Simulation summary

compound & symmetry & system & method & result & measured \\
\hline
Fe1 O1 & C2/c & gap: HSE06, wavelength: 496, thickness: 200 & r2SCAN+U with independent particles and HSE06's gap & variation of the optical absorption onset with polarisation 0.28 eV; α at λ = 496 nm 0.02 per μm; theoretical maximum solar cell efficiency for a film 200 nm thick 1.0 %; high-frequency dielectric constant ε$_∞$ in the independent-particle approximation 4.75 & Fe1 O1 (rocksalt, Fm-3m): electronic permittivity = 9.6 (nonstoichiometric Fe1-xO, infrared) \\
Ca3Mo2O7 & Cc & - & r2SCAN+U with independent particles and r2SCAN+U's gap & variation of the optical absorption onset with polarisation 0.14 eV; high-frequency dielectric constant ε$_∞$ in the independent-particle approximation 5.38; α at λ = 589 nm 5.15 per μm; theoretical maximum solar cell efficiency for a film 50 nm thick 11.5 % & - \\
NaGaTeO5 & C2/c & gap: HSE06, wavelength: 589, thickness: 500 & r2SCAN with independent particles and HSE06's gap & variation of the optical absorption onset with polarisation 0.24 eV; α at λ = 589 nm 0.00 per μm; theoretical maximum solar cell efficiency for a film 500 nm thick 0.0 %; high-frequency dielectric constant ε$_∞$ in the independent-particle approximation 3.16; V-number 38.5 & - \\
mullite-type Bi$_2$Ga$_4$O$_9$ & - & gap: own, wavelength: 580, thickness: 500 & r2SCAN with independent particles and r2SCANh's gap & variation of the optical absorption onset with polarisation 0.25 eV; α at λ = 580 nm 0.00 per μm; theoretical maximum solar cell efficiency for a film 500 nm thick 0.0 %; high-frequency dielectric constant ε$_∞$ in the independent-particle approximation 4.09; V-number 28.1 & - \\